First-principles data

With optB88-vdW, we obtain for a thin film exposing the (001) face of osmium selenide (OsSe2) (approximately 9 Å thick) a conduction band minimum below the vacuum level of 4.73 eV. With PBEsol, we obtain for the (10-10) surface of silver chloride (AgCl) [P63mc, hexagonal] (3.6 Å thick film) an avg. NN distance rNN of 2.453 Å, a slab thickness between the outermost nuclei of 1.728 Å and a shortest interatomic distance of 2.453 Å.